Th₂O₂Te₃ (P4mm, #99) by DFT (PBEsol) => magnetic moment 0.0 μB per atom
Ca₂NiAs (Cmcm, #63) by r2SCAN meta-GGA => magnetic moment 0.0 μB per atom
YNiSb2 (P4/nmm) by r2SCAN+rVV10 => magnetic moment 0.0 μB per atom
Mg₂MnCrTe₄ (C2, #5) by r2SCAN+rVV10 (remark: the magnetic order is undecided) => magnetic moment 0.1 μB per atom
RbTaO₂(OH)₂ (P31m, #157) by DFT (PBEsol) => magnetic moment 0.0 μB per atom
BaZrCl6 (R-3) by DFT (PBEsol) => magnetic moment 0.0 μB per atom
SiSe (Pnma) by vdW-DF-cx => magnetic moment 0.0 μB per atom
Ba₂Pb(BO₃)₂ (C2/m, #12) by r2SCAN meta-GGA => magnetic moment 0.0 μB per atom